DFT results

Compound, Space group, Case, Functional, Remark, Formation energy [eV]
RuRh6Pd, P4/mmm, "neutral Rh vacancy (next to 2 Pd, 8 Rh and 2 Ru), 32-atom cell, from the pure elements", DFT-HSE06, doubtful: it includes the strain energy of another functional's geometry, 2.09
Y3InO, P63/mmc, "neutral In vacancy, 30-atom cell, from the pure elements", r2SCAN+rVV10, doubtful: it includes the strain energy of another functional's geometry, 4.55
ordered Ga0.5Al0.5P, "Pmm2, orthorhombic", "neutral Al-on-Ga antisite (site 2 of 2), 48-atom cell, chemical potentials of the pure elements", DFT-r2SCAN, -, -0.43
Ca2SnBi4, "I4/mmm, tetragonal", "neutral missing Ca atom, 28-atom cell, chemical potentials of the pure elements", SOGGA, doubtful: it includes the strain energy of another functional's geometry, 2.44
LuSb2O4Cl, "P4/mmm, tetragonal", "neutral Sb-on-Lu antisite, 32-atom cell, chemical potentials of the pure elements", DFT (LDA), doubtful: it includes the strain energy of another functional's geometry, 6.92
Mg2Ga, "P31m, trigonal", "neutral Mg-on-Ga antisite (site 2 of 2), Ga-rich limit, 54-atom supercell", MS-PBEl, doubtful: it includes the strain energy of another functional's geometry, 0.95
HfZr2Rh2NiAl3, "Cm, monoclinic", "neutral missing Rh atom, 27-atom cell, chemical potentials of the pure elements", optB88-vdW, doubtful: it includes the strain energy of another functional's geometry, 2.54
CoGa5, "I4/mcm, tetragonal", "neutral missing Co atom, Co-rich limit, 24-atom supercell", r2SCAN+rVV10, -, 1.62
Sc2Pd2Ge3, "P2_1/m, monoclinic", "neutral interstitial H atom, 28-atom cell, chemical potentials of the pure elements", r2SCAN+SOC, doubtful: it includes the strain energy of another functional's geometry, 0.43
HgBa2CuO4, "P4/mmm, tetragonal", "neutral interstitial Li atom, 32-atom cell, chemical potentials of the pure elements", PET-MAD-S 1.6 (machine-learned potential), -, -0.39
TiW3, "Fm-3m, cubic", "neutral missing Ti atom, W-rich limit, 32-atom supercell", r2SCAN+SOC, -, 3.59
VIrO5, C2/c, "neutral O vacancy (site 2 of 3), 28-atom cell, from the pure elements", vdW-DF, doubtful: it includes the strain energy of another functional's geometry, 3.08
BaPdGe2, "R-3m, rhombohedral", "neutral missing Ge atom, 52-atom cell, chemical potentials of the pure elements", DFT-r2SCAN, -, 1.22
Mg2Pb2S3Se, Pm, "neutral Se-on-S antisite (site 3 of 3), 32-atom cell, from the pure elements", PET-OMat-S (machine-learned potential), -, 0.24
Hf3Fe2In, "P4/mmm, tetragonal", "neutral Hf-on-Fe antisite, 24-atom cell, chemical potentials of the pure elements", DFT-r2SCAN, doubtful: it includes the strain energy of another functional's geometry, 2.82
Si2Se, -, "neutral Se-on-Si antisite (next to 2 Se and 2 Si) in a sheet, 24-atom cell, Se-rich", DFT-r2SCAN, -, 1.76
IrCuAl2, Cmme, "neutral Ir vacancy, 32-atom cell, from the pure elements", DFT-HSE06, doubtful: it includes the strain energy of another functional's geometry, 4.14
Y8GaP3Se4, "R-3m, rhombohedral", "neutral Se-on-P antisite, 32-atom cell, chemical potentials of the pure elements", vdW-DF3-opt2, doubtful: it includes the strain energy of another functional's geometry, -0.27
PdNF, "P-1, triclinic", "neutral missing Pd atom, 36-atom cell, chemical potentials of the pure elements", DFT-HSE06, doubtful: it includes the strain energy of another functional's geometry, 0.42
Ni7Sn, "Fm-3m, cubic", "neutral Ni-on-Sn antisite, Sn-rich limit, 32-atom supercell", DFT-PBEsol, -, 0.66
RbScGeCl6, "P312, trigonal", "neutral missing Cl atom, 27-atom cell, chemical potentials of the pure elements", WC, doubtful: it includes the strain energy of another functional's geometry, 3.48
Mg2Y3Ag, P4/mmm, "neutral Ag vacancy, 24-atom cell, from the pure elements", optB88-vdW, doubtful: it includes the strain energy of another functional's geometry, 1.67
Ru4Al3B2, P4/mmm, "neutral Al vacancy (next to 8 Ru), 36-atom cell, from the pure elements", r2SCAN+D3(BJ)-ATM, doubtful, 3.78
Sr3Pt4Zn4, "I-42m, tetragonal", "neutral interstitial C atom, 33-atom cell, chemical potentials of the pure elements", DFT-PBEsol, doubtful, 2.03